crystal, system, functional, remark, result
an O vacancy near the interface of amorphous Al2O3 on amorphous SiO2, 1.2 Å into the amorphous Al2O3 from interface 1, TASK, one site in one model; a metastable level in HSE06; includes a wider rearrangement of the stack; the same calculation in HSE06 missed its lab check, thermodynamic transition level ε(+1/0) relative to the valence band maximum of amorphous Al2O3 3.59 eV
O_i point defect near the interface of a-Al2O3 on a-In3GaZn2O8, "a-In3GaZn2O8, 7.3 Å from interface 2, neighbours 1 In + 1 O + 1 Zn at q = +2, 2 In + 2 Zn at q = -2", DFT-HSE06, one site in one model; a metastable level; the glass itself may hold the carrier; this method missed its lab check, thermodynamic transition level ε(-1/-2) relative to the valence band maximum of amorphous Al2O3 1.89 eV; conduction band minimum of amorphous Al2O3 minus the (-1/-2) charge transition level 3.55 eV
interstitial O near the amorphous Al2O3/β-Ga2O3(-201) interface, "4.2 Å into the β-Ga2O3 from interface 1, bonded to 2 O at charge +2, bonded to 3 Ga at charge -2", DFT-HSE06, one site in one model; its depth differs with its charge; this method missed its lab check, thermodynamic transition level ε(+1/0) relative to the valence band maximum of amorphous Al2O3 0.74 eV; conduction band minimum of amorphous Al2O3 minus the (+1/0) charge transition level 4.69 eV
In-for-P substitution near the interface of Al2O3 with In-terminated InP(001), "1.1 Å into the InP from interface 2, the lower cation-terminated (001) face of InP against Al2O3, at a site bonded to 4 In", DFT-HSE06, one site in one model; includes a wider rearrangement of the stack; this method missed its lab check, "thermodynamic transition level ε(+2/0) relative to the valence band maximum of amorphous Al2O3 2.22 eV; conduction band minimum of amorphous Al2O3 minus the (+2/0) charge transition level 3.22 eV; E(0/-1) − EV, with EV of InP 1.32 eV; EC − Et (0/-1, InP) 0.00 eV; thermodynamic transition level ε(0/-1) relative to the valence band maximum of amorphous Al2O3 2.62 eV; conduction band minimum of amorphous Al2O3 minus the (0/-1) charge transition level 2.82 eV"